Computed values

## Ni2Cu2Ge [#164]
DFT-PBEsol results
mean density of states in a window of roughly ±0.2 eV centred on E_F: 0.553 states/eV per atom
VRH shear modulus G: 43.32 GPa
modulus of elasticity (Hill average): 118.9 GPa
elastic modulus C11: 230.9 GPa
elastic modulus C12: 149.3 GPa
elastic modulus C13: 90.97 GPa